Calculated properties

LAK on r2SCAN geometries gives a Zn atom (bonded to 5 O; 3.27 Å from the defect) at an O vacancy (charge 0; the missing O was bonded to 1 In, 1 Ga and 1 Zn; nearest metals In at 1.7 Å, Zn at 2.0 Å, Ga at 2.1 Å, Zn at 2.8 Å and Ga at 3.1 Å) in a-InGaZnO₄ obtained at a quenching rate of 3 K ps⁻¹ (remark: such values missed their lab check; a learned potential made the glass; it may ionize in a larger cell; the sign means little, as η is near 1) a quadrupole coupling C_Q of ⁶⁷Zn of 24.3 MHz.